DFT results

atomic Cl on the Si-terminated C54-TiSi2(111) surface, axes a < b < c, 1.5 Cl atoms/nm², most stable site / rev-vdW-DF2 (remark: the clean surface is partly reconstructed) / Cl vibrational frequency (lowest of three modes, frozen lattice) 93 cm^-1 / middle of the three vibrational frequencies of Cl (host atoms fixed) 112 cm^-1 / frozen-host frequency of the hardest of the three vibrational modes of the chlorine atom 224 cm^-1
a-InGaZnO₄ (cooling rate 270 K/ps), In atom (bonded to 6 O at 2.17 to 2.32 Å), quenched, defect-free, sample ID 8 / r²SCAN (remark: such values missed their lab check, which had only other elements; a learned potential made the glass) / C_Q(¹¹⁵In) -193 MHz / quadrupole asymmetry parameter η 0.79
4H-SiC, beryllium-for-silicon substitution (Be_Si), lowest-energy structure taken separately for each charge / r²SCAN (remark: not checked against measurements) / (2-/-) defect level above the top of the valence band 0.88 eV / linear pressure coefficient of ε(-1/-2) − E_VBM -2 meV/GPa / linear pressure coefficient of E_CBM − ε(-1/-2) 4 meV/GPa [observed: SiC (phase not stated): defect level above the valence band = 0.42 eV (for Be, Hall mobility, acceptor, one of two levels of double acceptor, simplified analysis, Hall measurements)]
gaseous HfCl3(OiPr), name: trichloro(isopropoxo)hafnium / ωB97X-D3(BJ) / Hirshfeld charge on Hf 0.70 e / per-atom Cl Hirshfeld charge -0.20 e / q_Hirshfeld(OiPr) -0.09 e
COS on clean Ge(100)-p(2×2) with buckled dimers, intact molecule, surface coverage 0.78 nm^-2 / r²SCAN+rVV10 / energy cost of deforming the surface to its adsorbed geometry 0.52 eV / adsorbate deformation energy 2.59 eV / interaction energy of the deformed adsorbate and surface -4.21 eV / change in nonlocal dispersion energy on adsorption -0.19 eV / change in zero-point vibrational energy on adsorption 0.01 eV / highest harmonic ν̃ of the adsorbate 1773 cm^-1
Cu₃Sn [P6₃/mmc] / r²SCAN + Boltzmann transport (remark: this method missed its lab check) / electron mean free path λ along a at 295 K, from the ρλ product and the phonon-limited resistivity 13.1 nm / phonon-limited electron mean free path at 295 K along the c axis, calculated as ρλ divided by the phonon-limited resistivity 15.5 nm / current-weighted electron MFP along a at 295 K 13.7 nm / c-axis electron mean free path at 295 K (current-weighted average) 16.5 nm
O-vacancy defect in an a-In-Zn-O film composition of In:Zn = 1:1 (atomic), avg. over sites / HSE (remark: a learned potential made the glass; not checked against measurements; the RPA puts such levels lower in energy; leaves out sites that trap nothing, so probably too deep for the whole film; some of its traps are shallow in r2SCAN, and may ionise in a larger cell) / (0/2+) defect level below the bottom of the conduction band -0.28 eV / Ec − E(+2/0), both charge states taken after any downhill hop -0.42 eV / Ec − Et(+2/0), both charges kept at one site -0.13 eV
gaseous AlCl(NH2), name: amidochloroaluminium / PBE0-D3(BJ)//ωB97X-D3(BJ) (remark: not checked against measurements) / vertical IP 8.41 eV / adiabatic ionisation energy 7.38 eV / electron affinity (vertical) 1.18 eV / adiabatic electron affinity Eea 1.59 eV / anion vertical detachment energy 2.05 eV
reaction CuF(NH₂)(g) → CuF(g) + NH₂(g) / r²SCAN-D4//ωB97X-D3(BJ) (remark: not checked against measurements; the double hybrid and the other functionals disagree) / D_0 3.10 eV
dissociation of SiClI⁻ into SiI and Cl⁻ in the gas phase / ωB97M-V//ωB97X-D3(BJ) (remark: not checked against measurements) / 0 K dissociation energy 2.24 eV
MoO₂Cl₂(a) + H(a) → MoO₂Cl(a) + HCl(a) on tetragonal MoSi₂(112) (Si-terminated) / harmonic transition-state theory on RPBE//rev-vdW-DF2 (remark: a lower path, on which other bonds change too, may exist; only an estimate, as no saddle converged) / log10(kf/s⁻¹) at 200 °C, per site at unit coverages -10.0 / log10(kf/s⁻¹) at 300 °C, per site at unit coverages -5.9 / log10(kf/s⁻¹) at 400 °C, per site at unit coverages -3.0
gas-phase dissociative ionization e⁻ + CH2=C=O → CO + CH2⁺ + 2 e⁻, parent molecule: ketene / B2GP-PLYP-D3(BJ)//ωB97X-D3(BJ) (remark: this method's mean absolute error is over its lab check's limit) / Eth (thermochemical, 0 K) 13.64 eV
Cu₂As [P4/nmm], r2SCAN lattice parameters and atomic positions / LAK / average Fermi velocity 8.41 ×10⁵ m/s
zinc-blende GeSi, niobium-for-germanium substitution (Nb_Ge), ordered approximant, q = -1 defect with 2 unpaired e⁻, free-carrier scattering not included / PBEsol (partly with r²SCAN force constants) + T-matrix and Boltzmann transport (remark: the same calculation in r2SCAN missed its lab check on dopants that give free carriers; leaves out scattering by the defect's spin or reorientation; from a small supercell, whose images affect the defect strongly; the real, disordered material conducts heat much less well) / lattice thermal conductivity at 300 K for a defect concentration of 1 × 10¹⁷ cm⁻³ 108 W/mK / lattice thermal conductivity (LTC) with 1 × 10^18 defects/cm^3 at T = 300 K 104 W/mK / lattice thermal conductivity (LTC) with 1 × 10^19 defects/cm^3 at T = 300 K 81.7 W/mK / lattice thermal conductivity at 300 K for a defect concentration of 1 × 10²⁰ cm⁻³ 42.0 W/mK / κ_lat(300 K) at a defect concentration of 1×10²¹ cm⁻³ 15.7 W/mK
amorphous SiO₂ with 4.1 OH/nm², HfCl4 adsorbed on a full inhibitor layer of trimethoxy(phenyl)silane (bound by SiPh(OMe)3 + H* → SiC8H11O2* + CH4O; 2.1 per nm²), lateral cell area: 1.45 nm² / ωB97M-V//r²SCAN+rVV10 (remark: not checked against measurements; one patch of a glass that a learned potential made; the slab has a lower form) / energy change on adsorption of the intact molecule (negative if bound) -1.64 eV
CF₃CCHF + F dissociation channel of the isolated CF₃CF=CHF molecule, parent molecule: (Z)-1,2,3,3,3-pentafluoropropene / CCSD(T)//ωB97X-D3(BJ) (remark: not checked against measurements) / D_0 5.20 eV
NH₂/NH-terminated amorphous Si₃N₄ (4.3 NH₂/nm², 4.3 NH/nm²), reaction Ru(dmbd)(CO)3 → RuC9H10O3(NH2)* (in which the surface's Si-N bond parts, with what it took from the surface in brackets; Ru(dmbd)(CO)3 = tricarbonyl(2,3-dimethylbutadiene)ruthenium) at a full inhibitor layer of acetic acid (bound by AcOH + NH2* → C2H3O2* + NH3; 4.3 per nm²), less one molecule per cell,, surface cell area 1.16 nm², p = 10 Pa / transition-state theory on HSE06-D3(BJ)//r²SCAN+rVV10 (remark: not checked against measurements; an unconfirmed saddle; its edge-sharing tetrahedra may be unusually reactive; one patch of a glass that a learned potential made; the slab has a lower form; with estimated vibrations) / log10 of the net rate per site in s⁻¹ at 150 °C, for this reaction in the absence of competing ones -14.2 / log10 of the net rate per site in s⁻¹ at 250 °C, for this reaction in the absence of competing ones -12.1 / log10 of the net rate per site in s⁻¹ at 350 °C, for this reaction in the absence of competing ones -11.5
the gas-phase dissociative ionization e⁻ + GaCl2(OH2) → GaCl2⁺ + H2O + 2 e⁻ / ωB97M-V//ωB97X-D3(BJ) (remark: not checked against measurements) / Eth (thermochemical, 0 K) 8.72 eV
isolated Ne⁰–Se⁰ atom pair, lowest-energy state found, with respect to the isolated atoms / scalar-relativistic CCSD(T) (remark: not checked against measurements) / interaction potential at an internuclear distance of 1.6 Å 4.476 eV / interaction potential at an internuclear distance of 1.8 Å 2.631 eV / interaction potential at an internuclear distance of 2 Å 1.692 eV / interaction potential at an internuclear distance of 2.2 Å 0.855 eV / interaction potential at an internuclear distance of 2.4 Å 0.423 eV / interaction potential at an internuclear distance of 2.6 Å 0.204 eV
asymmetric 30.0° tilt grain boundary about [0001], (1 -2 1 0)/(1 -1 0 0) in hcp Ru / r²SCAN + Landauer transport (remark: this method missed its lab check) / resistance–area product (RA) 0.883 fΩ m² / average electron reflection coefficient, incident from the (1 2̄ 1 0) grain 56.4 % / average electron reflection coefficient, incident from the (1 1̄ 0 0) grain 55.3 % / specific Landauer conductance (per unit area) 0.6326 ×10¹⁵ S/m²
Cl/NiSi(010) (Ni–Si-terminated surface), axes b < a < c, 1.7 Cl atoms/nm², most stable site / r²SCAN+rVV10 on rescaled rev-vdW-DF2 geometries (remark: the same calculation in rev-vdW-DF2 missed its lab check on pure metals) / adsorption energy (Cl taken from gaseous HCl minus ½ H2, negative if exothermic) -1.40 eV
the aqueous equilibrium [SiO(OH)3]⁻ + C6H6O2 ⇌ [Si(C6H4O2)(OH)3]⁻ + H2O, ligand, in any protonation state: catecholate / DLPNO-CCSD(T)/CBS//B3LYP-D4 plus ωB97M-V/SMD solvation with no outer waters (remark: not checked against measurements, and ωB97M-V/SMD's mean absolute error on binding constants is 8.1 log units) / log10(Keq) at T = 25 °C 6.3
O at an interstitial site in amorphous In-Ga oxide (In:Ga = 1:5 at. ratio), site where the 0 charge state forms a peroxide anion, each O coordinated to two Ga, at 1.91 and 2.07 Å for one O and 1.98 and 2.29 Å for the other / HISS (remark: a learned potential made the glass; not checked against measurements, and a related check on crystals missed; a single hole may be bound too weakly; one site in one model) / (-/0) defect level below the bottom of the conduction band 1.35 eV / (2-/-) defect level below the bottom of the conduction band 1.75 eV / (-/0) defect level above the top of the valence band 2.83 eV / (2-/-) defect level above the top of the valence band 2.43 eV
zinc-blende GaAs, iron-for-gallium substitution (Fe_Ga), charge state 0, 5 unpaired spins / r²SCAN / distance of the iron atom from its nominal lattice position 0.01 Å